{"formula": "AlP (F-43m) with Si on 3.12% of the P sites (7.6×10²⁰ cm⁻³)", "case": "periodic array of neutral dopants, at the undoped r2SCAN lattice, site symmetry -43m", "xc": "DFT-r2SCAN", "remark": "not checked against measurements; another form is close in energy, and other methods may prefer it", "mean Si nearest-neighbour bond length [Å]": 2.423, "off-centre displacement of silicon [Å]": 0.00, "net magnetisation per impurity atom [μB]": 0.86, "mean undoped-host bond length at the substitution site [Å]": 2.372, "mean stress-free linear lattice strain [%]": 0.154, "fractional lattice constant change divided by dopant number density [Å3]": 2.02}
{"formula": "silicon-doped InSb (F-43m) with a dopant concentration of 4.5×10²⁰ atoms/cm³ (3.12% of the antimony replaced)", "case": "periodic supercell, dopant charge state q = 0, undoped r2SCAN+rVV10 cell parameters, site point group -43m", "xc": "DFT-r2SCAN", "remark": "not checked against measurements", "mean Si nearest-neighbour bond length [Å]": 2.596, "off-centre displacement of silicon [Å]": 0.00, "mean undoped-host bond length at the substitution site [Å]": 2.824}
{"formula": "GaAlAs2 (P-4m2) with Si on 1.56% of the As sites (3.4×10²⁰ cm⁻³)", "case": "ordered alloy, periodic array of neutral dopants, at the undoped r2SCAN lattice, site symmetry mm2", "xc": "DFT-r2SCAN", "remark": "not checked against measurements", "mean Si nearest-neighbour bond length [Å]": 2.399, "distance from Si to its closest neighboring atom [Å]": 2.379, "max. Si NN distance [Å]": 2.419, "off-centre displacement of silicon [Å]": 0.00, "mean undoped-host bond length at the substitution site [Å]": 2.457}